{"compound": "monoclinic CuFeInO4", "space_group": "P2/m, #10", "method": "HSE06+D3", "formation enthalpy [eV/atom]": -1.39}
{"compound": "monoclinic Hf4S5", "space_group": "Cm, #8", "method": "r2SCAN+rVV10", "mean atomic volume [Å3/atom]": 18.3}